crystal & symmetry & system & functional & remark & result \\
\hline
monoclinic Ni4Pd (100) surface & C2/m & slab thickness = 10.8 Å & DFT-LDA & - & average DOS within approximately ±0.2 eV of the Fermi level 1.743 states/eV per atom; spin polarization P close to the Fermi level -77.66 %; maximum local spin moment 0.756 μB \\
monoclinic Ga2In2BAs5 & Cm & - & HSE06 hybrid DFT & - & theoretical band gap 0.78 eV \\
V & Im-3m & Zn substituting for V, 1 in 32 & r2SCAN meta-GGA & - & ΔE_sub 0.00 eV \\
NpNi2Si2 & I4/mmm & Al substituting for Si, 1 in 16 & DFT (PBEsol) & - & lattice parameter along the a axis 3.875 angstrom; cell parameter along the c axis 9.644 angstrom; doped-site bond distance d_avg, averaged over the 5 nearest neighbours 2.369 angstrom; volumetric strain based on volume per atom 0.668 % \\
Co3Pd & Pm-3m & - & v2-sregTM & - & total magnetic moment per atom 1.42 μB/atom \\
rhombohedral Cd3Mg2Se3Te2 (11-20) surface & R3m & slab thickness = 6.6 Å & r2SCAN meta-GGA & - & E_vac − E_VBM 5.79 eV \\
IrIn2O6 & P42/mnm & (001) surface, 4.9 Å film & DFT (PBEsol) & doubtful & workfunction 4.72 eV \\
cubic Nb3TaAg4O12 & Im-3m & - & HSE06 hybrid DFT & - & mean atomic volume 12.3 Å³ per atom \\
orthorhombic ZnIrY & Cmcm & neutral vacancy on the Ir sublattice, 36 atoms/cell & vdW-DF-cx & - & average DOS within approximately ±0.4 eV of the Fermi level 0.506 states/eV per atom \\
PdCu4Sb & F-43m & neutral Pd-on-Sb antisite, 24-atom cell & r2SCAN meta-GGA & - & mean radial shift ⟨Δr⟩ of the defect's first neighbours (negative if inward) -0.037 angstrom; max. displacement of host atoms 0.044 angstrom \\
cubic cobalt phosphoselenide & P213 & neutral Co on the Se site, 48 atoms/cell & AK13 & - & total spin moment m_s of the cell 0.999 μB; maximum local spin moment 1.769 μB \\
monoclinic LuH2O2Cl & P21/m & neutral vacancy on the Cl sublattice, 24-atom supercell, elemental reference states & MACE-MPA-0 (machine-learned potential) & - & formation enthalpy 2.58 eV \\
Y8GaGe3Te4 & R-3m & neutral Ge-on-Te antisite (site 2 of 2), 32-atom cell, from the pure elements & HSE06 hybrid DFT & doubtful: it includes the strain energy of another functional's geometry & formation enthalpy 2.79 eV \\
SnGaF5 & C2/c & Au substituting for Sn, 1 in 4 & DFT (PBEsol) & - & total spin moment m_s of the cell 1 μB; maximum local spin moment 0.470 μB \\
BeCu3S4 & P-43m & - & DFT (PBEsol) & - & mean atomic volume 16.1 Å³ per atom \\
Zr2TiS6 & C2/m & sheet, 2 layers & DFT-LDA & - & theoretical direct band gap 0.573 eV \\
monoclinic Ba6NO3F2 & C2/m & - & SevenNet-0 (machine-learned potential) & - & lowest optical-branch frequency at the BZ center (negative for an imaginary mode) 49.42 cm-1 \\
tetragonal In2CuAgTe4 (100) surface & I-42m & slab thickness = 15.8 Å & r2SCAN meta-GGA & - & theoretical direct band gap 0.390 eV \\
orthorhombic calcium orthostannate (100) surface & Pbam & slab thickness = 8.6 Å & r²SCAN+rVV10 & - & γ_surf 1.95 J/m2 \\
ZrI2 & - & neutral Zr vacancy in a sheet, 36-atom cell & DFT (PBEsol) & - & E_vac − E_VBM 4.11 eV \\
monoclinic Al4S4TeSe & Cm & - & r²SCAN+D3(BJ) & - & mean Te–neighbor distance (4 nearest neighbors) 2.831 angstrom \\
La2NTe & Cccm & Se substituting for Te, 1 in 8 & r2SCAN meta-GGA & - & ΔE_sub -0.31 eV \\
tetragonal BiSnAg & I4mm & - & DFT-LDA & doubtful & mean magnitude of the group velocity on the Fermi surface 8.106 10⁵ m/s \\
trigonal diiron silicide & P-3m1 & Sn incorporated on the Si sublattice, 1 in every 12 substituted & DFT (PBEsol) & - & ΔE_sub 2.61 eV \\
tetragonal Zn2AgZr3 & P4/mmm & neutral vacancy on the Zr sublattice (8-fold site), 24-atom supercell, elemental reference states & r2SCAN meta-GGA & - & formation enthalpy 1.98 eV \\
trigonal PbAgCsF6 & P312 & - & DFT-LDA & - & theoretical gap between the highest occupied and lowest unoccupied levels 1.471 eV \\
trigonal Au4Y2Mg3 (10-10) surface & P-3m1 & slab thickness = 12.3 Å & r2SCAN meta-GGA & doubtful: the cell's symmetry or starting geometry may have kept it from a lower structure & mean nearest-neighbor separation 2.786 angstrom; z_max − z_min of the slab's atomic positions 10.71 angstrom; minimum interatomic distance 2.698 angstrom \\
rhombohedral Hg3CdTe4 (11-20) surface & R3m & slab thickness = 6.9 Å & HSE06 hybrid DFT & - & theoretical direct band gap 1.554 eV \\
monoclinic NiS6F2 & C2/m & - & rVV10 & not the ground state & harmonic mean of the directional hole effective masses 1.809 mₑ; maximum local spin moment 1.541 μB \\
CuC4N2H4Cl2 & - & Cd substituting for Cu in a sheet, 1 in 4 & r²SCAN+D3(BJ)-ATM & - & theoretical largest energy gap near the Fermi level 1.057 eV; theoretical gap between the highest occupied and lowest unoccupied levels 1.057 eV \\
rhombohedral Zn4Cd3Te7 & R3m & - & SevenNet-l3i5 (machine-learned potential) & - & bulk modulus 39 GPa \\
trigonal La3N2S (11-20) surface & P-3m1 & slab thickness = 7.6 Å & r²SCAN+SOC & - & average DOS within approximately ±0.2 eV of the Fermi level 0.491 states/eV per atom \\